DFT results

With harmonic transition-state theory on r2SCAN+rVV10//rev-vdW-DF2, we obtain for CH2CCC* → CH2C* + C2* on Co/Si-terminated CoSi2(110) (remark: the same calculation in rev-vdW-DF2 missed its lab check on barriers; the barrier may be too low, as DFT didn't follow the whole path) a base-10 logarithm of the forward reaction rate constant in s⁻¹ at 200 °C of -4.2, a base-10 logarithm of the forward reaction rate constant in s⁻¹ at 300 °C of -1.1, a base-10 logarithm of the forward reaction rate constant in s⁻¹ at 400 °C of 1.1 and a log₁₀(k_−1/s⁻¹), reverse step, per site with θ = 1 for each reacting adsorbate, T = 300 °C of 5.7.